DFT results

According to GGA-PBEsol, Sn at the Σ11(332)[1-10] STGB in bcc Mo (boundary loaded with 1.07 solute atoms per nm²) (remark: the same calculation in r2SCAN missed its lab check) has a lowest segregation energy E_seg,min with respect to the most stable solute site in bulk Mo (negative if bound) of -0.76 eV.